Calculated properties

ordered W0.5Mo0.5Se1.5Te0.5 (P3m1), Cr on the Mo site (Cr_Mo), site fraction 1/4 by SevenNet-0 (machine-learned potential) (remark: doubtful: it includes the strain energy of another functional's geometry) -> ΔE_sub 0.82 eV
selenium (Se) (Pm-3m), I at a substitutional site (I_Se), site fraction 1/64 by SCAN (remark: doubtful: it includes the strain energy of another functional's geometry) -> ΔE_sub 0.46 eV
TiMo7N8 (P3m1), F on the N site (F_N) (site 2 of 4), site fraction 1/16 by r2SCAN meta-GGA -> ΔE_sub -0.44 eV
wurtzite boron phosphide, Si on the P site (Si_P), site fraction 1/18 by SCAN (remark: doubtful: it includes the strain energy of another functional's geometry) -> ΔE_sub 1.85 eV
BiSb3S2Te4 (Cm), In on the Sb site (In_Sb) (site 3 of 3), site fraction 1/9 by vdW-DF-cx (remark: doubtful: it includes the strain energy of another functional's geometry) -> ΔE_sub -0.54 eV
TiSSe (P-6m2), Br on the Se site (Br_Se), site fraction 1/8 by DFT-LDA (remark: doubtful: it includes the strain energy of another functional's geometry) -> ΔE_sub -1.07 eV
ScCu2InO4 (P-3m1), Zr on the Sc site (Zr_Sc), site fraction 1/4 by PET-OMAD-S (machine-learned potential) -> ΔE_sub 0.57 eV
Cs2PtH6 (Fm-3m), Cr on the Pt site (Cr_Pt), site fraction 1/4 by DFT (PBEsol) -> ΔE_sub 4.67 eV
Ge2Si (P3m1), Sb on the Si site (Sb_Si) (site 3 of 4), site fraction 1/12 by DFT-LDA (remark: doubtful: it includes the strain energy of another functional's geometry) -> ΔE_sub 0.86 eV
rock-salt tin arsenide, P on the As site (P_As), site fraction 1/16 by PET-MAD-S 1.6 (machine-learned potential) -> ΔE_sub 0.14 eV
ordered Mg0.5Zn0.5O (Cm), Mn on the Zn site (Mn_Zn) (site 2 of 3), site fraction 1/6 by r2SCAN meta-GGA (remark: doubtful: it includes the strain energy of another functional's geometry) -> ΔE_sub -0.43 eV
Ca2SiCO6 (R32), Lu on the Ca site (Lu_Ca), site fraction 1/8 by DFT (PBE) -> ΔE_sub 1.12 eV
Heusler NbNi2Al, Mn on the Nb site (Mn_Nb), site fraction 1/8 by PET-OMat-S (machine-learned potential) -> ΔE_sub 0.46 eV
BiSbSe2I2 (Pmn21), P substituting for Se (next to 1 Bi and 2 Sb), 1 in 8 by PET-OMat-S+D3(BJ) (machine-learned potential) -> ΔE_sub 1.31 eV
ordered AlP0.75As0.25 (R3m), Se on the As site (Se_As), site fraction 1/4 by DFT (PBE) -> ΔE_sub 0.29 eV
Cd6S5Se (P-3m1), As on the S site (As_S) (site 2 of 3), site fraction 1/15 by DFT (PBE) (remark: doubtful: it includes the strain energy of another functional's geometry) -> ΔE_sub 1.88 eV